* otherwise hydrogen-terminated Si(110) surface, reaction Ge2H6(g) → GeH3* + GeH3* (dissociative adsorption) at two bonded surface atoms (bare Si and bare Si), 1.25 nm² cell: RPBE//r²SCAN+rVV10 (remark: not checked against measurements) E<sub>ads</sub> of the unreacted molecule (negative = bound) 0.13 eV, reaction energy at the most stable site found, from separated reactants to product -1.48 eV